We ran r²SCAN on Mn7C [I4/mmm] (remark: the magnetic order is undecided) and found that its net spin moment is 0.43 μB per atom. When tau-Ti3Co20B6 is calculated with r²SCAN, the incompressibility is 239 GPa.